DFT results

r2SCAN+rVV10 run on Ag₂TaXeF₁₁ (P1) finished: density = 5.43 g/cm³, energy above competing phases = 54 meV/atom, cohesive energy = 3.65 eV/atom
r2SCAN+rVV10 run on Bi₄Ni₃S₉ (C2/m) finished: volume = 20.8 Å³ per atom
G0W0 from r2SCAN run on VO (vanadium monoxide) (Pmmn), start: r²SCAN finished: band gap by G0W0 from r2SCAN = 2.38 eV, least direct gap within one spin by G0W0 from r2SCAN = 2.57 eV, splitting of the conduction edge between the spins by G0W0 from r2SCAN = 0.00 eV, splitting of the valence edge between the spins by G0W0 from r2SCAN = 0.00 eV
r2SCAN+rVV10 run on Rb₂(NH₂)Cl (Pmn2₁) finished: net moment = 0.00 μB per atom
DFT-r2SCAN run on Pa₂HfO₇ (R-3m) finished: energy of formation = -3.79 eV per atom
DFT-r2SCAN run on Zr₃O₃N₂ (Cmcm) finished: shear modulus = 74 GPa, Young's modulus = 196 GPa
r2SCAN+rVV10 run on ZrO₂ (zirconium dioxide) (P4₂/nmc) finished: net moment = 0.00 μB per atom
r2SCAN+rVV10 run on In₂Ge₂Te₅ (P2₁/m) finished: density = 5.94 g/cm³, energy above competing phases = 40 meV/atom, cohesive energy = 3.12 eV/atom
DFT-r2SCAN run on MgFe₁₀V₆O₂₄ (C2/m) finished: bulk modulus = 175 GPa
PBEsol+DMFT at 600 K with a fixed double counting, paramagnetic run on Ti₄AlC₃ (P6₃/mmc) finished: paramagnet's gap by DMFT = 0.0 eV, mass enhancement by DMFT = 1.10, electronic heat capacity coefficient γ by DMFT, per formula unit = 4.7 mJ/(mol K²), largest instantaneous local moment along one axis by DMFT = 1.53 μB, paramagnet's largest lasting local moment along one axis by DMFT = 0.06 μB
DFT-r2SCAN run on PrZn₃GaN₄ (P2₁/m), non-spin-polarized finished: energy of formation = -0.45 eV per atom
DFT-PBEsol run on LaCo9Si4 (I4/mcm) (remark: the magnetic order is undecided) finished: largest atomic moment = 0.66 μB, magnetisation = 0.22 T, size of the spin polarisation at Fermi level = 29 %, lead of parallel spins over the best other order = 0.0 meV per magnetic atom
PET-MAD run on B2 PdCu (Pm-3m), (110) surface finished: adsorption energy of whole H2 by a learned potential, which relaxed the structures = -0.29 eV
r2SCAN+rVV10 run on Ga₂SbAs₃ (Cmc2₁) finished: net moment = 0.00 μB per atom
r2SCAN+U run on KLaFe₁₂O₂₀ (F23) finished: bulk modulus = 76 GPa
DFT-r2SCAN run on HgTeO₂F₂ (111) surface (Cmcm) finished: surface energy = 0.35 J/m²